| compound | system | method | remark | C_Q (e²qQ/h) of ⁷¹Ga [MHz] | EFG asymmetry parameter η |
|---|---|---|---|---|---|
| a-In-Ga-O (cation ratio In:Ga = 3:1) | Ga atom (bonded to 5 O; 3.42 Å from the defect) at an O vacancy holding two H (charge 0; as two H on metals; the missing O was bonded to 1 In and 2 Ga; nearest metals Ga at 1.8 Å, In at 2.2 Å, Ga at 2.5 Å, Ga at 2.9 Å and Ga at 3.5 Å) | r²SCAN | such values missed their lab check; a learned potential made the glass | -12.2 | 0.40 |